Task: estimate the RPA@r²SCAN result for Mo<sub>2</sub>V (I4/mmm, #139).
Answer: formation energy -0.1 eV/atom